Calculated properties

Calculations on the Au_{i} defect in m-hafnium dioxide (spin-polarized, total moment 0 μB at charge state +1 and 1 μB at charge state 0) with DD-r2SCAN (remark: one charge is never the lowest (negative U); from an extrapolated curve; such barriers missed their lab check, and real ones can be far lower) yield a classical electron capture barrier at charge +1 from the configuration coordinate diagram of 0.14 eV.